Calculated properties

| Formula | Space group | System | Method | Remark | Result |
|---|---|---|---|---|---|
| Hf2Nb2CN3 | Pmmm | - | PET-OMAD-S (machine-learned potential) | without LO-TO splitting | highest Γ-point phonon frequency 650 cm^-1 |
| Hf2WSn3 intermetallic | R-3m | - | HSE06 | - | calculated bandgap energy 0.0 eV |
| In2Ga2S3Se | P3m1 | - | HSE06+D3 | - | lattice parameter along the a axis 3.759 Å; unit-cell edge length c 16.42 Å; density ρ 4.499 g cm⁻³; average distance from each atom to its closest neighbor 2.458 Å; minimum first-shell distance around Ga 2.381 Å; maximum distance from Ga to its first-shell neighbors 2.459 Å |
| zinc orthostannate (Zn2SnO4) | I-42m | - | r²SCAN0 | - | calculated Eg (direct) 3.751 eV |
| Pd4InGaAl4 intermetallic | C2/m | -2% strain applied along the [001] axis | PBEsol | without LO-TO splitting | highest Γ-point phonon frequency 336 cm^-1 |
| strontium hexafluorozirconate (SrZrF6) | Fm-3m | - | SG4 | - | heat of formation -3.8 eV atom⁻¹ |
| ScAuAg intermetallic | I4mm | - | PBEsol | - | softest optical mode frequency at q = 0 (negative if unstable) 114.8 cm^-1; basal-plane resistivity due to electron-phonon scattering at 300 K 9.396 micro-ohm cm; phonon contribution to the c-axis resistivity at 300 K 10.62 micro-ohm cm; electron-phonon mass enhancement parameter λ 0.152; electron MFP at 300 K 17.35 nm |
| Cs2NaLi3F6 | C2 | - | LDA | - | calculated bandgap energy 6.6 eV |
| Cd3ZnSe3Te | Cm | -0.75% strain applied along the [100] axis | HSE06 | without LO-TO splitting | highest Γ-point phonon frequency 194 cm^-1 |
| AgAuCuSbS4 | P222 | - | PBEsol | - | density ρ 4.833 g cm⁻³; average distance from each atom to its closest neighbor 2.436 Å; lattice parameter along the a axis 5.496 Å; unit-cell edge length c 6.358 Å; ⟨dNN⟩ (S site, 4-fold coordination) 2.495 Å |
| SrRh2B2N | I4/mmm | at 2.5 GPa | HSEsol | - | volume per atom 12 Å3/atom |
| PoGa2Se4 | I4/m | - | PBEsol | - | elastic stiffness c13 10.64 GPa; elastic stiffness c33 80.25 GPa; elastic stiffness c44 17.07 GPa; Hill-averaged Poisson ratio 0.150; vL (polycrystal) 2.823 km/s; S-wave velocity of the polycrystalline material 1.812 km/s |
| ordered In0.75Ga0.25Sb | Pm | - | PET-MAD-S 1.6+D3(BJ) (machine-learned potential) | without LO-TO splitting | highest Γ-point phonon frequency 203 cm^-1 |
| PbMg4Te2Se3 | Cm | - | r2SCAN | - | static dielectric constant ε0 9 |
| In2SiS | R-3m | - | PBEsol | - | volume per atom 21 Å3/atom |
| Ta5Rh | P4/mmm | -1% biaxial strain in the (001) plane | r2SCAN | - | strain perpendicular to the (001) plane 1.210 % |